First-principles data

1. MoP (space group P6̄m2), suspended (112̄0)-oriented film, 1.13 nm in thickness,, 7 layers of atoms, upper face decorated with ordered fluorine adatoms at an areal density of 5.6 nm⁻²: r²SCAN (remark: magnetic here, unlike the bulk, perhaps spuriously) relaxed interlayer distance between layers 1 and 2 from the top 1.595 Å, relaxed interlayer distance between layers 2 and 3 from the top 1.598 Å, relaxed interlayer distance between layers 3 and 4 from the top 1.627 Å
2. OsSi (space group Pm3̄m), suspended (100)-oriented film, 1.03 nm in thickness,, 7-layer slab, Si-terminated on both sides: r²SCAN (remark: magnetic here, unlike the bulk, perhaps spuriously) relaxed interlayer distance between layers 1 and 2 from the top 1.468 Å, relaxed interlayer distance between layers 2 and 3 from the top 1.458 Å, relaxed interlayer distance between layers 3 and 4 from the top 1.487 Å
3. Mo₃Si (space group Pm3̄n), suspended (100)-oriented film, 1.16 nm in thickness,, 9-atomic-layer film, mixed Mo–Si termination at each surface: r²SCAN relaxed interlayer distance between layers 1 and 2 from the top 0.884 Å, relaxed interlayer distance between layers 2 and 3 from the top 1.440 Å, relaxed interlayer distance between layers 3 and 4 from the top 1.097 Å
4. PtAl (space group P2₁3), suspended (100)-oriented film, 1.22 nm in thickness,, 10 atomic planes, top and bottom both Al/Pt-terminated, each 0.92 Å from the next Al/Pt layer inward as cut, ordered overlayer of 4.2 F adatoms per nm² on the upper surface: r²SCAN relaxed interlayer distance between layers 1 and 2 from the top 0.861 Å, relaxed interlayer distance between layers 2 and 3 from the top 1.552 Å, relaxed interlayer distance between layers 3 and 4 from the top 0.897 Å
5. Pt₂Si (space group I4/mmm), suspended (001)-oriented film, 1.89 nm in thickness,, 13-layer slab, Si-terminated on both sides: r²SCAN relaxed interlayer distance between layers 1 and 2 from the top 1.402 Å, relaxed interlayer distance between layers 2 and 3 from the top 1.511 Å, relaxed interlayer distance between layers 3 and 4 from the top 1.510 Å
6. Nb3Al (space group Pm-3n), free-standing 1.24 nm thick (100) film, 9 atomic layers, both faces Al/Nb-terminated: r²SCAN (remark: magnetic here, unlike the bulk, perhaps spuriously) relaxed interlayer distance between layers 1 and 2 from the top 1.053 Å, relaxed interlayer distance between layers 2 and 3 from the top 1.417 Å, relaxed interlayer distance between layers 3 and 4 from the top 1.329 Å
7. NbP (space group I4₁md), suspended (100)-oriented film, 1.84 nm in thickness,, 11-layer slab: r²SCAN (remark: magnetic here, unlike the bulk, perhaps spuriously) relaxed interlayer distance between layers 1 and 2 from the top 1.574 Å, relaxed interlayer distance between layers 2 and 3 from the top 1.704 Å, relaxed interlayer distance between layers 3 and 4 from the top 1.668 Å